a-O45.45Hf18.18Si18.18N18.18, Mo substitutional on Hf, mean value for the sites sampled
functional: HSE06 hybrid DFT
remark: this method missed its lab check in oxides; a learned potential made the glass; often inside a band
vertical charge transition level above the VBM, charge +1 to +2: 0.02 eV
+1 → +2 charge transition level below the conduction band bottom, atoms fixed in the relaxed structure of charge state +1: 4.41 eV

a-O66.67Hf33.33, H substitutional on O, mean value for the sites sampled
functional: HSE06 hybrid DFT
remark: this method missed its lab check; a learned potential made the glass; only 3 of 6 sites gave a value
vertical charge transition level above the VBM, charge 0 to -1: 5.63 eV
0 → -1 charge transition level below the conduction band bottom, atoms fixed in the relaxed structure of charge state 0: 0.02 eV
vertical charge transition level above the VBM, charge -1 to 0: 3.66 eV
-1 → 0 charge transition level below the conduction band bottom, atoms fixed in the relaxed structure of charge state -1: 1.98 eV

a-O60Ga40, W substitutional on Ga, mean value for the sites sampled
functional: HSE06 hybrid DFT
remark: this method missed its lab check; a learned potential made the glass; only 1 of 6 sites gave a value
vertical charge transition level above the VBM, charge +2 to +1: 4.00 eV
+2 → +1 charge transition level below the conduction band bottom, atoms fixed in the relaxed structure of charge state +2: -0.30 eV

a-N57.14Si42.86, La substitutional on Si, mean value for the sites sampled
functional: HSE06 hybrid DFT
remark: this method missed its lab check in oxides; a learned potential made the glass; only 2 of 6 sites gave a value
vertical charge transition level above the VBM, charge 0 to -1: 1.61 eV
0 → -1 charge transition level below the conduction band bottom, atoms fixed in the relaxed structure of charge state 0: 2.56 eV

a-O71.43Ta28.57, interstitial H, mean value for the sites sampled
functional: HSE06 hybrid DFT
remark: this method missed its lab check; a learned potential made the glass; only 6 of 12 sites gave a value
vertical charge transition level above the VBM, charge 0 to +1: 3.15 eV
0 → +1 charge transition level below the conduction band bottom, atoms fixed in the relaxed structure of charge state 0: 1.77 eV

a-O60La20Al20, Co substitutional on Al, mean value for the sites sampled
functional: HSE06 hybrid DFT
remark: this method missed its lab check; a learned potential made the glass; only 3 of 6 sites gave a value; often inside a band
vertical charge transition level above the VBM, charge 0 to +1: -0.12 eV
0 → +1 charge transition level below the conduction band bottom, atoms fixed in the relaxed structure of charge state 0: 5.36 eV

a-O62.5Al25Hf12.5, Se substitutional on O, mean value for the sites sampled
functional: HSE06 hybrid DFT
remark: this method missed its lab check; a learned potential made the glass
vertical charge transition level above the VBM, charge 0 to +1: 0.72 eV
0 → +1 charge transition level below the conduction band bottom, atoms fixed in the relaxed structure of charge state 0: 5.01 eV

a-O60Al40, Pt substitutional on Al, mean value for the sites sampled
functional: HSE06 hybrid DFT
remark: this method missed its lab check; a learned potential made the glass
vertical charge transition level above the VBM, charge -1 to 0: 0.96 eV
-1 → 0 charge transition level below the conduction band bottom, atoms fixed in the relaxed structure of charge state -1: 4.50 eV
vertical charge transition level above the VBM, charge -2 to -1: 2.27 eV
-2 → -1 charge transition level below the conduction band bottom, atoms fixed in the relaxed structure of charge state -2: 3.20 eV
vertical charge transition level above the VBM, charge -3 to -2: 2.54 eV
-3 → -2 charge transition level below the conduction band bottom, atoms fixed in the relaxed structure of charge state -3: 2.92 eV

a-O60La40, Si substitutional on La, mean value for the sites sampled
functional: HSE06 hybrid DFT
remark: this method missed its lab check; a learned potential made the glass
vertical charge transition level above the VBM, charge -1 to 0: 1.75 eV
-1 → 0 charge transition level below the conduction band bottom, atoms fixed in the relaxed structure of charge state -1: 3.07 eV

a-O66.67Hf16.67Si16.67, interstitial F, mean value for the sites sampled
functional: HSE06 hybrid DFT
remark: this method missed its lab check; a learned potential made the glass; only 3 of 6 sites gave a value
vertical charge transition level above the VBM, charge 0 to -1: 2.81 eV
0 → -1 charge transition level below the conduction band bottom, atoms fixed in the relaxed structure of charge state 0: 3.17 eV

a-O66.67Ge33.33, Ni substitutional on Ge, mean value for the sites sampled
functional: HSE06 hybrid DFT
remark: this method missed its lab check; a learned potential made the glass
vertical charge transition level above the VBM, charge -2 to -1: 3.04 eV
-2 → -1 charge transition level below the conduction band bottom, atoms fixed in the relaxed structure of charge state -2: 2.18 eV

a-Si40N40O20, electrons trapped by the film itself, mean value for the sites sampled
functional: HSE06 hybrid DFT
remark: this method missed its lab check in oxides; a learned potential made the glass
vertical charge transition level above the VBM, charge -1 to 0: 1.71 eV
-1 → 0 charge transition level below the conduction band bottom, atoms fixed in the relaxed structure of charge state -1: 2.98 eV
vertical charge transition level above the VBM, charge -2 to -1: 1.53 eV
-2 → -1 charge transition level below the conduction band bottom, atoms fixed in the relaxed structure of charge state -2: 3.16 eV

a-InGaZnO4, Cr on the In site (Cr_{In}), mean of the individual site values
functional: HSE06 hybrid DFT
remark: this method missed its lab check; a learned potential made the glass
vertical charge transition level above the VBM, charge -1 to 0: 1.95 eV
-1 → 0 charge transition level below the conduction band bottom, atoms fixed in the relaxed structure of charge state -1: 0.77 eV

a-O63.64La18.18Si18.18, C substitutional on Si, mean value for the sites sampled
functional: HSE06 hybrid DFT
remark: this method missed its lab check; a learned potential made the glass; only 2 of 6 sites gave a value
vertical charge transition level above the VBM, charge +1 to 0: 2.63 eV
+1 → 0 charge transition level below the conduction band bottom, atoms fixed in the relaxed structure of charge state +1: 3.29 eV

a-O66.67Si33.33, interstitial N, mean value for the sites sampled
functional: HSE06 hybrid DFT
remark: this method missed its lab check; a learned potential made the glass; HSE06 spreads holes too much in silica
vertical charge transition level above the VBM, charge -1 to 0: 2.48 eV
-1 → 0 charge transition level below the conduction band bottom, atoms fixed in the relaxed structure of charge state -1: 5.01 eV
vertical charge transition level above the VBM, charge -2 to -1: 3.18 eV
-2 → -1 charge transition level below the conduction band bottom, atoms fixed in the relaxed structure of charge state -2: 4.32 eV

amorphous In2O3, Se on In's site, mean over sites
functional: HSE06 hybrid DFT
remark: this method missed its lab check; a learned potential made the glass; often inside a band
vertical charge transition level above the VBM, charge +2 to +3: -0.49 eV
+2 → +3 charge transition level below the conduction band bottom, atoms fixed in the relaxed structure of charge state +2: 2.60 eV

amorphous Al2SiO5, F on O's site, mean over sites
functional: HSE06 hybrid DFT
remark: this method missed its lab check; a learned potential made the glass; HSE06 spreads holes too much in silica; only 3 of 6 sites gave a value
vertical charge transition level above the VBM, charge 0 to +1: 1.20 eV
0 → +1 charge transition level below the conduction band bottom, atoms fixed in the relaxed structure of charge state 0: 4.54 eV
vertical charge transition level above the VBM, charge 0 to -1: 5.91 eV
0 → -1 charge transition level below the conduction band bottom, atoms fixed in the relaxed structure of charge state 0: -0.17 eV

a-O45.45Si36.36N18.18, O self-interstitial, mean value for the sites sampled
functional: HSE06 hybrid DFT
remark: this method missed its lab check in oxides; a learned potential made the glass; HSE06 spreads holes too much in silica; only 2 of 6 sites gave a value
vertical charge transition level above the VBM, charge 0 to +1: -0.42 eV
0 → +1 charge transition level below the conduction band bottom, atoms fixed in the relaxed structure of charge state 0: 6.06 eV

a-O60Y40, Pd substitutional on Y, mean value for the sites sampled
functional: HSE06 hybrid DFT
remark: this method missed its lab check; a learned potential made the glass
vertical charge transition level above the VBM, charge +1 to 0: 3.67 eV
+1 → 0 charge transition level below the conduction band bottom, atoms fixed in the relaxed structure of charge state +1: 1.53 eV
vertical charge transition level above the VBM, charge 0 to -1: 2.98 eV
0 → -1 charge transition level below the conduction band bottom, atoms fixed in the relaxed structure of charge state 0: 2.22 eV
vertical charge transition level above the VBM, charge -1 to 0: 0.40 eV
-1 → 0 charge transition level below the conduction band bottom, atoms fixed in the relaxed structure of charge state -1: 4.80 eV

amorphous MgAl2O4, interstitial C, mean over sites
functional: HSE06 hybrid DFT
remark: this method missed its lab check; a learned potential made the glass; often inside a band
vertical charge transition level above the VBM, charge 0 to -1: 5.32 eV
0 → -1 charge transition level below the conduction band bottom, atoms fixed in the relaxed structure of charge state 0: -0.14 eV
vertical charge transition level above the VBM, charge -1 to -2: 6.21 eV
-1 → -2 charge transition level below the conduction band bottom, atoms fixed in the relaxed structure of charge state -1: -1.04 eV

a-O66.67Zr33.33, C substitutional on O, mean value for the sites sampled
functional: HSE06 hybrid DFT
remark: this method missed its lab check; a learned potential made the glass
vertical charge transition level above the VBM, charge 0 to +1: 1.66 eV
0 → +1 charge transition level below the conduction band bottom, atoms fixed in the relaxed structure of charge state 0: 3.55 eV
vertical charge transition level above the VBM, charge -1 to 0: 1.64 eV
-1 → 0 charge transition level below the conduction band bottom, atoms fixed in the relaxed structure of charge state -1: 3.57 eV
vertical charge transition level above the VBM, charge -1 to -2: 4.12 eV
-1 → -2 charge transition level below the conduction band bottom, atoms fixed in the relaxed structure of charge state -1: 1.09 eV

a-O63.64Zr18.18Al18.18, interstitial Br, mean value for the sites sampled
functional: HSE06 hybrid DFT
remark: this method missed its lab check; a learned potential made the glass; often inside a band
vertical charge transition level above the VBM, charge 0 to +1: 0.07 eV
0 → +1 charge transition level below the conduction band bottom, atoms fixed in the relaxed structure of charge state 0: 5.20 eV

amorphous ZrSiO4, C on O's site, mean over sites
functional: HSE06 hybrid DFT
remark: this method missed its lab check; a learned potential made the glass
vertical charge transition level above the VBM, charge -2 to -1: 2.67 eV
-2 → -1 charge transition level below the conduction band bottom, atoms fixed in the relaxed structure of charge state -2: 2.90 eV

a-O71.43Nb28.57, Si substitutional on Nb, mean value for the sites sampled
functional: HSE06 hybrid DFT
remark: this method missed its lab check; a learned potential made the glass; only 1 of 6 sites gave a value
vertical charge transition level above the VBM, charge -1 to 0: 0.01 eV
-1 → 0 charge transition level below the conduction band bottom, atoms fixed in the relaxed structure of charge state -1: 4.22 eV